ordered NiSi0.5Ge0.5 (#26) by PBEsol -> average volume per atom 12.5 Å³ per atom
Bi4SeTe5 (P2/m), sheet, 1 layer by PBE+D3(BJ) -> ionisation energy 5.34 eV